{"formula": "a-InGaZnO4 cooled at a rate of 3 × 10¹² K/s", "case": "O atom (bonded to 3 In and 1 Zn; 3.96 Å from the defect) at interstitial H (charge -1; as a hydroxyl; nearest metals Ga at 2.4 Å, In at 2.5 Å, In at 2.8 Å, In at 3.2 Å and Zn at 3.3 Å)", "xc": "LAK on r²SCAN geometries", "remark": "such values missed their lab check; a learned potential made the glass; it may ionize in a larger cell; metals trap two of the electrons, and in HSE06 such forms are almost never as stable as charge +1; includes a lasting rearrangement of the glass", "quadrupole coupling C_Q of ¹⁷O [MHz]": 4.58}